First-principles data

Task: estimate the PBEsol on HSE06 geometries result for a complex of a substitutional Zn atom and interstitial Ni in elemental silicon (charge 0, spin 1, about C3v symmetry, nucleus: Si with 4 Si at 2.34 to 2.36 Å, 4.92 Å from the atom with the most spin, mean of 3 alike) (remark: the ground state is unsure; the isotropic part lacks core polarization).
Answer: ²⁹Si a_iso -8.82 MHz and axial spin-dipolar term b of the ²⁹Si A-tensor (A∥ = a_iso + 2b) -2.00 MHz

Q: What does PBEsol on HSE06 geometries give for a complex of a P substitutional on Si and a C vacancy in 3C-carborundum (F4̄3m, no. 216) (3C polytype, charge 0, spin 1/2, about Cs symmetry, nucleus: Si with 3 C at 1.87 to 1.89 Å, with the most spin) (remark: another electronic state than HSE06's; the isotropic part lacks core polarization)?
A: The ²⁹Si a_iso is -77.5 MHz and the axial spin-dipolar term b of the ²⁹Si A-tensor (A∥ = a_iso + 2b) is -10.3 MHz.

Task: estimate the PBEsol on HSE06 geometries result for F on O's site next to P on Si's site in Si2N2O (Cmc21) (charge -1, spin 1/2, about C1 symmetry, nucleus: Si with 1 O at 1.63 Å and 3 N at 1.71 to 1.75 Å, 3.09 Å from the atom with the most spin) (remark: this charge is never the stable one; the isotropic part lacks core polarization).
Answer: ²⁹Si a_iso -92.9 MHz and axial spin-dipolar term b of the ²⁹Si A-tensor (A∥ = a_iso + 2b) -3.64 MHz

Task: estimate the r2SCAN on HSE06 geometries result for a Pd substitutional on Si in beta-trisilicon tetranitride (P6₃/m, no. 176) (charge +1, spin 1/2, about Cs symmetry, nucleus: Si with 4 N at 1.71 to 1.75 Å, 3.13 Å from the atom with the most spin) (remark: the isotropic part lacks core polarization).
Answer: ²⁹Si a_iso -5.94 MHz and axial spin-dipolar term b of the ²⁹Si A-tensor (A∥ = a_iso + 2b) -1.28 MHz

Q: What does r2SCAN on HSE06 geometries give for a complex of a La substitutional on Hf and a P substitutional on Si in zircon-type hafnium(IV) silicate (charge +1, spin 1/2, about C2v symmetry, nucleus: Si with 4 O at 1.61 to 1.62 Å, 1.62 Å from the atom with the most spin) (remark: not a gapped ground state in this method; the isotropic part lacks core polarization)?
A: The ²⁹Si a_iso is 11.2 MHz and the axial spin-dipolar term b of the ²⁹Si A-tensor (A∥ = a_iso + 2b) is -0.03 MHz.

Task: estimate the r2SCAN on HSE06 geometries result for a complex of a Si substitutional on Al and a Ti substitutional on Al in aluminium nitride (charge +1, spin 1/2, about C1 symmetry, nucleus: Si with 4 N at 1.75 to 1.78 Å, part of the defect, 3.19 Å from the atom with the most spin) (remark: the isotropic part lacks core polarization).
Answer: ²⁹Si a_iso -26.8 MHz and axial spin-dipolar term b of the ²⁹Si A-tensor (A∥ = a_iso + 2b) -1.43 MHz

Task: estimate the DD-PBE0 on HSE06 geometries result for a complex of a P substitutional on Si and a Sn substitutional on Si in alpha-quartz silicon(IV) oxide (charge 0, spin 1/2, about C1 symmetry, nucleus: Si with 4 O at 1.59 to 1.63 Å, 3.34 Å from the atom with the most spin) (remark: the isotropic part lacks core polarization).
Answer: ²⁹Si a_iso -16.3 MHz and axial spin-dipolar term b of the ²⁹Si A-tensor (A∥ = a_iso + 2b) -1.07 MHz

Q: What does DD-PBE0 on HSE06 geometries give for interstitial Co in zinc-blende SiGe (F-43m) (an ordered alloy, charge 0, spin 3/2, about Td symmetry, nucleus: Si with 4 Ge at 2.40 Å, 7.21 Å from the atom with the most spin, mean of 4 alike) (remark: the isotropic part lacks core polarization)?
A: The ²⁹Si a_iso is -3.17 MHz and the axial spin-dipolar term b of the ²⁹Si A-tensor (A∥ = a_iso + 2b) is -0.06 MHz.